{"formula": "CaGeTe2", "sg": "R-3m", "case": "at 1 GPa", "xc": "r²SCAN0", "calculated minimum direct band gap [eV]": 2.803}
{"formula": "trigonal ordered CsYS1.5Te0.5", "sg": "No. 156", "case": "-4.5% (0001) biaxial strain", "xc": "TASK", "calculated minimum direct band gap [eV]": 2.440}